| formula | case | theory | remark | result |
|---|---|---|---|---|
| reaction SiBr* + H* → HBr* + Si* on Mo/Si-terminated tetragonal MoSi2(110) | - | rev-vdW-DF2 | not checked against measurements | ΔE of reaction with adsorbates at infinite separation 0.82 eV |
| the reaction Ru(CH3CH(CH2)CH3)Cl3* → Ru(CH3C(CH2)CH3)Cl3* + H* on Al/Ru-terminated RuAl(110) | - | optB88-vdW//rev-vdW-DF2 | this method puts whole depositions too far uphill | ΔE of reaction with adsorbates at infinite separation -0.10 eV |
| β-Si$_3$N$_4$(0001) bearing 6.0 NH$_2$ groups and 6.0 NH groups per nm² | reaction N-H* + VCl4 → N-VCl3* + HCl (first ligand exchange), lateral cell area of 1.50 nm² | HSE06-D3(BJ)//r²SCAN+rVV10 with a ωB97M-V cluster correction | not checked against measurements; other bonds change too | reaction energy from separated reactants to separated products -0.53 eV; E(adsorbed products) − E(separated reactants), before desorption -1.29 eV; E$_{des}$ of the gaseous product 0.76 eV |
| Pd(111) with a terrace Br density of 3.8 per nm² | etch step *PdBr + *Br → PdBr2(g) (the Pd is an adatom, and takes Br from the terrace), A = 1.05 nm² per surface cell | RPBE//r²SCAN+rVV10 | not checked against measurements; its electronic state is in doubt; the open-shell product is less sure | ΔE$_{rxn}$ including desorption of the products 1.63 eV; desorption energy (E$_{des}$) of the gas-phase product 1.98 eV; E$_{des}$ of the product from its lowest-energy adsorbed state found 2.09 eV |
| a-SiO$_2$ (4.1 F/nm²) | etch step (*O)3SiF + CH3F(g) → (*O)2SiF2 + *OCH3 (CH3F breaking the Si-O back bond), attack on the 1.61 Å bond of the Si with pre-reaction bonds to F (1.56 Å) and O (1.61, 1.62, 1.64 Å), in a cell of 1.45 nm² | r²SCAN+rVV10 | not checked against measurements; one patch of a glass that a learned potential made; one site of one small amorphous model; other bonds change too; the surface is metastable, as it has a lower form | product energy minus the sum of the isolated reactant energies 0.54 eV |
| reaction cyclo[CH$_2$CH$_2$CH$_2$CH$_2$CH$_2$CH$_2$]* → cyclo[CH$_2$CH$_2$CH$_2$CH$_2$CH$_2$CH]* + H* on Si-terminated C49-TiSi$_2$(021) (axes a < c < b) | - | optB88-vdW//rev-vdW-DF2 | not checked against measurements | ΔE of reaction with adsorbates at infinite separation -0.35 eV |
| reaction SiH$_3$CH$_3$* → SiH$_2$CH$_3$* + H* on Ni-terminated δ-Ni$_2$Si(100) (axes b < a < c) precovered with 7.6 CH$_3$ per nm² | lateral cell area: 1.05 nm² | RPBE//rev-vdW-DF2 | not checked against measurements; the surface itself rearranges; the layer rearranges into a higher form than its reference, and a lower one may exist; the search may have missed a lower arrangement of the layer | ΔE of reaction with adsorbates at infinite separation 1.15 eV |
| Si(CH3)(CHCH2)* → SiCH3* + CH2CH* on the Al/Cu-terminated η2-CuAl(001) surface, indexed with b < c < a | - | optB88-vdW//rev-vdW-DF2 | not checked against measurements | ΔE of reaction with adsorbates at infinite separation 0.16 eV |
| Si$_3$H$_8$(ads) → SiH$_3$SiH$_2$SiH$_2$(ads) + H(ads) on Si-terminated PtSi(011), axes b < a < c, at an Si precoverage of 15.8 nm⁻² | lateral cell area: 1.58 nm² | optB88-vdW//rev-vdW-DF2 | not checked against measurements; the surface itself rearranges; the layer rearranges into a lower form than its reference; an adsorbed state may be short-lived; the search may have missed a lower arrangement of the layer | ΔE of reaction with adsorbates at infinite separation -1.59 eV |
| hydroxylated rutile SnO$_2$(110) with 4.7 terminal OH and 4.7 μ-OH per nm² | reaction O-H* + InCp → O-In* + CpH (first ligand exchange), lateral cell area of 1.29 nm² | RPBE//r²SCAN+rVV10 | not checked against measurements; sensitive to the slab's thickness | reaction energy from separated reactants to separated products -0.22 eV; E(adsorbed products) − E(separated reactants), before desorption -0.15 eV; E$_{des}$ of the gaseous product -0.07 eV |
| Ta-terminated θ-TaN(0001) surface, free of adsorbates | etch step O2(g) → 2 O (each on 3 Ta) (O2 breaking its O-O bond), A = 0.89 nm² per surface cell | r²SCAN+rVV10 | not checked against measurements; its electronic state is in doubt; the surface is metastable, as it has a lower form | reaction energy with the separated reactants as the zero of energy -11.58 eV |
| (100) silicon with a 2×1 dimer reconstruction and every dimer atom singly Cl-terminated | etch step (*O)(*Si)(*SiCl)SiCl + Cl2(g) → (*O)(*SiCl)SiCl2 + *SiCl (Cl2 breaking the Si-Si back bond; O inserted in one of its back bonds), 1.18 nm² slab model | r²SCAN+rVV10 | not checked against measurements | product energy minus the sum of the isolated reactant energies -2.55 eV |
| surface reaction cyclo[CH(SiI$_2$)CHCHCHCH](ads) → cyclo[CH(SiI)CHCHCHCH](ads) + I(ads) on ScSi(010) with Sc/Si termination (cell with c < a < b) | - | RPBE//rev-vdW-DF2 | not checked against measurements | ΔE of reaction with adsorbates at infinite separation -1.34 eV |
| CaMgSi$_2$O$_6$ in the amorphous state | reaction Si-O + NH3 → Si-NH2 + H-O of one molecule with one Si-O bond, lowest of all such bonds tested | r²SCAN on r²SCAN+rVV10 geometries | the same calculation in r2SCAN+rVV10 missed its lab check on reaction energies; a learned potential made the glass; the search is unsure in glasses with a metal | reaction energy relative to the gas-phase molecule and the pristine glass (negative = exothermic) 0.18 eV |
| LiF(100) slab | ligand transfer F* + Al(NMe2)3 → NMe2* + AlF(NMe2)2, which hands NMe2 to a top Li atom (originally bonded to 5 F), A = 1.18 nm² per surface cell | rev-vdW-DF2//r²SCAN+rVV10 | not checked against measurements; a surface atom is also pulled from its site | energy of the adsorbed products relative to the separated reactants, before desorption 0.84 eV |
| CH$_3$OH(ads) → CH$_3$O(ads) + H(ads) on Ir(111) at a PF$_3$ precoverage of 2.9 nm⁻² | lateral cell area: 1.03 nm² | optB88-vdW//rev-vdW-DF2 | not checked against measurements | ΔE of reaction with adsorbates at infinite separation 0.23 eV |
| O$_3$(ads) → O$_2$(ads) + O(ads) on Ru(0001) at a PF$_3$ precoverage of 2.9 nm⁻² | lateral cell area: 1.02 nm² | r²SCAN+rVV10//rev-vdW-DF2 | not checked against measurements; an adsorbed state may be short-lived; only a state on top of the layer, and a chemisorbed one may have been missed; it may split as it lands | ΔE of reaction with adsorbates at infinite separation -6.95 eV |
| reaction AlH(N(CH$_3$)$_2$)* → Al(N(CH$_3$)$_2$)* + H* on Al-terminated NiAl(100) | - | optB88-vdW//rev-vdW-DF2 | this method puts whole depositions too far uphill | ΔE of reaction with adsorbates at infinite separation -0.12 eV |
| reaction SiH2Cl2* → SiHCl2* + H* on Si-terminated IrSi(011) (axes b < a < c) precovered with 4.4 PF3 per nm² | lateral cell area: 1.57 nm² | r²SCAN+rVV10//rev-vdW-DF2 | not checked against measurements | ΔE of reaction with adsorbates at infinite separation -0.62 eV |
| otherwise unpassivated InAs(110) surface | reaction SiH3* → SiH2* + H* (decomposition of an adsorbed fragment; the group's H moves to a surface In atom that is two bonds from its site, and its Si atom bonds to a surface As atom that is bonded to its site) at two bonded surface atoms (In-SiH3 and As-H), lateral cell area of 1.57 nm² | RPBE//r²SCAN+rVV10 | not checked against measurements | reaction energy ΔE 1.00 eV; reaction energy into the product at the optimal site identified 0.79 eV |
| monolayer MoSe2 | etch step F2(g) → 2 F (together on 1 Se) (F2 breaking its F-F bond), 1.51 nm² cell | RPBE//r²SCAN+rVV10 | not checked against measurements | product energy minus the sum of the isolated reactant energies -1.53 eV |
| the reaction CH3CH(CH3)O* → CH3C(CH3)O* + H* on Co(0001) | - | optB88-vdW//rev-vdW-DF2 | not checked against measurements | ΔE of reaction with adsorbates at infinite separation 0.40 eV |
| H$_2$O$_2$* + Cl* → OOH* + HCl* on Rh(111) (6.0 Cl/nm² precoverage) | lateral cell area: 1.01 nm² | optB88-vdW//rev-vdW-DF2 | not checked against measurements; an adsorbed state may be short-lived | ΔE of reaction with adsorbates at infinite separation 0.94 eV |
| elementary step CH$_3$N(C)CH$_2$C(CH$_3$)O* + * → CH$_3$N(C)CH$_2$C(CH$_2$)O* + H* on Ni(111) | - | rev-vdW-DF2 | not checked against measurements | ΔE of reaction with adsorbates at infinite separation -0.39 eV |